| compound | system | method | remark | adsorption energy (negative if bound) [eV] |
|---|---|---|---|---|
| O2* on CO-precovered Ru(0001), 5.9 CO nm⁻² | cell cross-section 1.02 nm^2 | rev-vdW-DF2 | this method missed its lab check on clean surfaces; an adsorbed state may be short-lived | -2.25 |
| CoCp2 adsorbed on Si(111), with one Cl on each top Si atom | molecular adsorbate, areal density 0.87 nm⁻² | r2SCAN+rVV10 | not checked against measurements; the gap nearly closes, so it's sensitive to the cell and method | -0.82 |
| PH3 adsorbed on η2-CuAl(001) terminated by Al and Cu (axes b < c < a) | - | rev-vdW-DF2 | this method missed its lab check | -0.68 |
| CO/W2N(001) (clean surface, tetragonal β-Mo2N-type phase) | molecular adsorbate, areal density 0.68 nm⁻² | RPBE | the same calculation in r2SCAN+rVV10 missed its lab check; the surface is metastable, as it has a lower form | -1.67 |